Calculated properties

monoclinic HfO2, Ir substitutional on Hf, M_tot = 1 μ_B at q = -4, M_tot = 0 μ_B at q = -5, metastable state at q = -4 | DD-r2SCAN (remark: it has rearranged away from the named sites; one charge is never the lowest (negative U); an unsure charge correction; such barriers missed their lab check, and real ones can be far lower) | classical barrier for electron capture at charge state -4 (configuration-coordinate diagram) 0.05 eV | ΔEb for e⁻ capture (Marcus), initial charge state -4 0.04 eV